First-principles data

Q: What does PBEsol give for orthorhombic Mn3As (Cmcm, No. 63) (remark: not the ground state)?
A: The formation energy is -0.18 eV per atom.

Task: estimate the PET-OMat-S (machine-learned potential) result for cubic ZnNiC6N6 (Fm-3m, No. 225).
Answer: formation energy 0.35 eV per atom

Q: What does vdW-DF2 give for tetragonal RhPbBaGe2 (I4mm, No. 107)?
A: The formation energy is -0.43 eV per atom.

Task: estimate the r²SCAN+rVV10 result for monoclinic WSnSSe3 (Pm, No. 6).
Answer: formation energy -0.40 eV per atom

Q: What does SevenNet-0 (machine-learned potential) give for monoclinic PdCo3Ge4 (C2/m, No. 12)?
A: The formation energy is -0.29 eV per atom.

Q: What does PBEsol give for rhombohedral Al3CoTi2 (R-3m, No. 166)?
A: The formation energy is -0.43 eV per atom.

Q: What does LDA give for hexagonal Co2Pt3Mo (P-6m2, No. 187) (remark: doubtful: it includes the strain energy of another functional's geometry)?
A: The formation energy is -0.01 eV per atom.

Q: What does GAM give for Hf4Co2NiPd (Pmm2) (remark: doubtful: it includes the strain energy of another functional's geometry)?
A: The formation energy is -0.21 eV per atom.